DFT-r2SCAN predicts that the (010) surface of BaGe [Cmcm] has a surface energy γ of 0.29 J m-2.
DFT-HSE06 predicts that RbAlTh2Ti2O10 [P2_1/c, #14] has a computed Eg (direct) of 4.83 eV.
DFT-r2SCAN predicts that Ti2TaAu2B4 [P2_1/m, #11] has a density of 11.26 g/cm³, an E_hull (compound itself excluded from the hull) of 84 meV/atom, an energy of cohesion of 6.19 eV atom⁻¹ and a density of states at the Fermi energy of 0.42 per eV per atom.
DFT-HSE06 gives CdZn19Sn20N40 [P-4] a volume per atom of 13.6 Å^3/atom.
DFT-r2SCAN gives CaZr20Nb6N27 [R-3m, #166] a formation energy per atom of -1.74 eV atom⁻¹.
r2SCAN+U gives MnIn11W12O48 [Cmmm, #65] a bulk modulus B of 208 GPa.
r2SCAN+rVV10 predicts that the (021) surface of Rb2Cu2ZrTe4 [C222, #21] has a surface energy γ of 0.46 J m-2.
r2SCAN+rVV10 gives Pb7InTe8 [Fm-3m, #225] a net magnetization of 0.00 μB per atom.
DFT-HSE06 gives K2ZnCoO4 [Pc, #7] a computed Eg (direct) of 2.96 eV.
r2SCAN+rVV10 gives InGa2As3 [Cmc2_1, #36] a density of 5.47 g/cm³, an E_hull (compound itself excluded from the hull) of 16 meV/atom and an energy of cohesion of 3.38 eV atom⁻¹.
DFT-r2SCAN predicts that Ni4Rh [I4/m, #87] has a density of 9.94 g/cm³, an E_hull (compound itself excluded from the hull) of -1 meV/atom, an energy of cohesion of 4.79 eV atom⁻¹ and a density of states at the Fermi energy of 1.12 per eV per atom.
r2SCAN+rVV10 gives BaCuSi [P6_3/mmc, #194] a volume per atom of 24.8 Å^3/atom.
DD-r2SCANH with spin-orbit coupling gives Rb2Si4O9 [P63/m] an offset of the lowest direct gap above the band gap computed with DD-r²SCANH of 0.37 eV.
DFT-r2SCAN predicts that HfZrO4 [P212121] has a density of 8.27 g/cm³, an E_hull (compound itself excluded from the hull) of 15 meV/atom and an energy of cohesion of 7.66 eV atom⁻¹.
r2SCAN+U gives LaBiO3 [C2/m, #12] a net magnetization of 0.00 μB per atom.
DFT-r2SCAN gives AgZnMn4Se8 [F-43m, #216] a net magnetization of 1.07 μB per atom.